Calculated properties

| Crystal | Case | Theory | Remark | Initial-state part of the W 4f7/2 shift (relative to W bonded to 6 F in gaseous WF6) [eV] |
|---|---|---|---|---|
| clean (100) surface of germanium with p(2×2) ordering of buckled dimers | W atom (bonded to 6 F, and to Ge of the surface) of intact adsorbed WF6, coverage 0.78 per nm² | r²SCAN ΔSCF on r²SCAN+rVV10 geometries | not checked against measurements; partly dissociated, with a bond stretched by over 18%; less sure for a transition metal in a compound | -1.92 |